Within DFT (r2SCAN), ordered In$_{0.75}$Ga$_{0.25}$N [Pmn2$_1$] is found to have a formation energy from the elements of -0.22 eV per atom.

Within r2SCAN+rVV10, MgCl2(0001) on Rb2PtCl6(111) is found to have a work of separation per unit area of 0.206 J m⁻², a minimum atom–atom distance between film and substrate of 3.63 angstrom and an interface dipole Δ of -0.0854 eV.